DFT results

Compound & Space group & System & Theory & Remark & Result \\
\hline
Sr6SnO8 & Fm-3m & O-site Cl, site 24e at 0.21 0 0, in the growth that favours it most & r2SCAN with HSE06 band edges & - & formation energy with Fermi level at valence band top (charge +1) -2.15 eV; formation energy with Fermi level at valence band top (charge -1) 4.53 eV \\
Ca2Ge & Fm-3m & B on Ge's site, in the growth that favours it most & r2SCAN with HSE06 band edges & - & formation energy with Fermi level at valence band top (charge +3) 2.51 eV; formation energy with Fermi level at valence band top (charge +2) 2.39 eV; formation energy with Fermi level at valence band top (charge +1) 1.58 eV; formation energy with Fermi level at valence band top (charge 0) 2.04 eV; formation energy with Fermi level at valence band top (charge -1) 2.97 eV \\
β-lithium phosphate & Pmn2_1 & Li-site Mg, site 2a at 0 0.16 0, in the growth that favours it most & r2SCAN with HSE06 band edges & - & formation energy with Fermi level at valence band top (charge +1) -3.62 eV; formation energy with Fermi level at valence band top (charge 0) 3.37 eV; formation energy with Fermi level at valence band top (charge -1) 11.34 eV \\
Cs5BiMo4O16 & C2/c & Bi-site Pr, in the growth that favours it most & r2SCAN with HSE06 band edges & further charges may be stable & formation energy with Fermi level at valence band top (charge 0) 0.20 eV \\
GaAl2As3 & Cc & vacancy on the As sublattice, site 4a at 0.37 0.42 0.12, in the growth that favours it most & r2SCAN with HSE06 band edges & further charges may be stable & formation energy with Fermi level at valence band top (charge +3) 1.89 eV; formation energy with Fermi level at valence band top (charge +2) 2.16 eV; formation energy with Fermi level at valence band top (charge +1) 2.25 eV; formation energy with Fermi level at valence band top (charge 0) 3.20 eV; formation energy with Fermi level at valence band top (charge -1) 4.24 eV; formation energy with Fermi level at valence band top (charge -2) 5.96 eV \\
8H-silicon carbide & - & Si-site Co, site 2b at 1/3 2/3 0.12, in the growth that favours it most & r2SCAN with HSE06 band edges & - & formation energy with Fermi level at valence band top (charge +1) 2.42 eV; formation energy with Fermi level at valence band top (charge 0) 3.77 eV; formation energy with Fermi level at valence band top (charge -1) 5.56 eV; formation energy with Fermi level at valence band top (charge -2) 7.83 eV \\
stannite Cu2HgSnS4 & - & Sn-site Sb, in the growth that favours it most & r2SCAN with HSE06 band edges & - & formation energy with Fermi level at valence band top (charge +1) 0.30 eV; formation energy with Fermi level at valence band top (charge 0) 0.98 eV; formation energy with Fermi level at valence band top (charge -1) 1.91 eV \\
triclinic CaSi2O5 & - & Ca-site Er, site 2i at 0.32 0.96 0.32, in the growth that favours it most & r2SCAN with HSE06 band edges & - & formation energy with Fermi level at valence band top (charge +1) -3.76 eV; formation energy with Fermi level at valence band top (charge -1) 8.65 eV; formation energy with Fermi level at valence band top (charge -2) 15.30 eV; formation energy with Fermi level at valence band top (charge -3) 22.04 eV \\
CdSiAsP & Cc & P-site O, in the growth that favours it most & r2SCAN with HSE06 band edges & - & formation energy with Fermi level at valence band top (charge +1) 1.31 eV; formation energy with Fermi level at valence band top (charge 0) 2.75 eV; formation energy with Fermi level at valence band top (charge -1) 3.71 eV \\
zinc blende indium arsenide & - & As-site C, in the growth that favours it most & r2SCAN+rVV10 with HSE06 band edges & - & formation energy with Fermi level at valence band top (charge 0) 2.86 eV; formation energy with Fermi level at valence band top (charge -1) 2.88 eV \\
CdAlSbS & R3m & S-site F, in the growth that favours it most & r2SCAN+rVV10 with HSE06 band edges & - & formation energy with Fermi level at valence band top (charge +1) 1.19 eV; formation energy with Fermi level at valence band top (charge -1) 2.72 eV \\
stannite CuZn2InS4 & I-42m & Zn on Cu's site, in the growth that favours it most & r2SCAN with HSE06 band edges & - & formation energy with Fermi level at valence band top (charge +1) -0.91 eV; formation energy with Fermi level at valence band top (charge 0) 1.10 eV \\